## CdHg₃MgTe₅ in #44, (010) facet, t_film = 4.6 Å
AM05 results
theoretical minimum direct energy gap: 1.867 eV

## InAl2NAs2 in Cm, (010) surface, 3.7 Å film
HSE06 results
theoretical minimum direct energy gap: 2.633 eV

## Pb3CdS4 in Imm2, (100) surface, 4.1 Å film
HSE12+SOC results
theoretical minimum direct energy gap: 2.977 eV

## Cd₃Mg₂S₅ in #119, (100) facet, t_film = 8.2 Å
HSE12s results
theoretical minimum direct energy gap: 3.221 eV

## O₂S₂SnSr₂ in #12
HSE06 results
theoretical minimum direct energy gap: 3.719 eV

## SnGe3 in P2/m, (100) surface, 6.8 Å film, hydrogen-capped
HSE06 results
remark: doubtful: a label or description may not fit the structure that was computed
theoretical minimum direct energy gap: 0.713 eV

## Ag₂As₂Si in #122, (110) facet, t_film = 14.4 Å
PBEsol results
theoretical minimum direct energy gap: 0.703 eV

## Cs2CaClI3 in Immm
HSEsol results
theoretical minimum direct energy gap: 4.952 eV

## AsBr₆CdTl in #149
HSE06 results
theoretical minimum direct energy gap: 3.485 eV

## Sb₂Zn in #96
r2SCAN+D3(BJ) results
theoretical minimum direct energy gap: 1.030 eV

## CdN₂Si in #33, (010) facet, t_film = 6.7 Å
SCAN+rVV10 results
theoretical minimum direct energy gap: 2.104 eV

## S₂Se₄Sn₂Zr in #8, sheet, 2-layer-thick film
HSE12s results
theoretical minimum direct energy gap: 1.674 eV

## Li₂Na₂P₂Sr in #166, (112̄0) facet, t_film = 8.8 Å
HSE06 results
theoretical minimum direct energy gap: 1.507 eV

## RhS₃Sb in #11, sheet, 1L
HSE06+D3(BJ) results
theoretical minimum direct energy gap: 1.268 eV

## InSe₃Y in #11
OFR2 results
theoretical minimum direct energy gap: 1.454 eV

## CdHgS₂ in #156, (112̄0) facet, t_film = 10.4 Å
HSE12s results
theoretical minimum direct energy gap: 2.144 eV